DFT results

Task: estimate the SCAN0 result for tetragonal SiO2 (I-42d).
Answer: theoretical widest band gap in the vicinity of the Fermi level 8.772 eV and theoretical highest occupied to lowest unoccupied eigenvalue gap 8.772 eV
Experimentally, SiO2 (phase not stated) has a band gap of 9.0 eV (300 K).

Q: What does vdW-DF2 give for Cu substituting for Pt (Cu_Pt) in orthorhombic PtSi (substitution level 1/16)?
A: The mean density of states in a window of roughly ±0.4 eV centred on EF is 0.262 states/eV per atom.

Task: estimate the optB88-vdW result for Rh substituting for Pt (Rh_Pt) in 1T-PtSe2 (substitution level 1/9) (remark: doubtful: it includes the strain energy of another functional's geometry).
Answer: substitutional energy -0.27 eV

Task: estimate the r²SCAN+rVV10 result for Ni substituting for Co in LaCoC2 (Cc) (1 in 8).
Answer: substitutional energy -0.23 eV

Task: estimate the DFT-LDA result for a neutral Al-site vacancy (V_Al) (site 1 of 6) in rhombohedral Al6GaN3P4 (R3m) (supercell of 42 atoms) (remark: doubtful).
Answer: total spin moment per cell 0.342 μB and largest local spin magnetic moment μ_spin 0.039 μB

Task: estimate the HSE12s result for orthorhombic Cu13Pd3 (Amm2).
Answer: mean density of states in a window of roughly ±0.4 eV centred on EF 0.202 states/eV per atom

Task: estimate the HSE06 hybrid DFT result for a neutral P interstitial in Ga4Al3P3As4 (R3m) (42-atom cell) (remark: doubtful).
Answer: theoretical widest band gap in the vicinity of the Fermi level 0.845 eV, total spin moment per cell 0.000 μB and largest local spin magnetic moment μ_spin 0.000 μB

Task: estimate the HSE06 hybrid DFT result for orthorhombic WO2 (Pbcn).
Answer: theoretical electronic band gap 0.00 eV

Q: What does PET-OMat-S (machine-learned potential) give for Ta substituting for Ti (Ta_Ti) in hexagonal CoTiSi (P-62m) (substitution level 1/9)?
A: The substitutional energy is 0.46 eV.

Task: estimate the DFT-LDA result for trigonal Sn2In6Mg (P-3m1) (remark: without LO-TO splitting).
Answer: highest optical phonon frequency at Γ 144 cm⁻¹

Q: What does HSE12 give for a sheet of rhombohedral Mg2SeI2 (R-3m) (number of layers: 3)?
A: The theoretical min. direct gap is 4.237 eV.

Q: What does GGA-PBEsol give for tetragonal NiCo3Fe3 (I4mm)?
A: The magnetization M is 1.93 Bohr magnetons per atom.

Q: What does HISS give for a monoclinic SnSrS2(100) slab (P2_1/m) (4.2 Å thick layer)?
A: The theoretical min. direct gap is 3.017 eV.

Task: estimate the HSEsol result for the (100) surface of Sc2BiO (P4/nmm) (10.5 Å film).
Answer: workfunction 3.22 eV

Task: estimate the r2SCAN meta-GGA result for hexagonal ZnCaSi (P6_3/mmc).
Answer: length of lattice vector a 4.195 Å, unit cell dimension c 8.284 Å, mass density 3.513 g cm⁻³, mean nearest-neighbour distance 2.677 Å and smallest interatomic separation 2.422 Å

Q: What does HSE06+D3 give for a sheet of monoclinic MnS6F2 (C2/m) (number of layers: 2) (remark: not the ground state)?
A: The largest local spin magnetic moment μ_spin is 4.616 μB.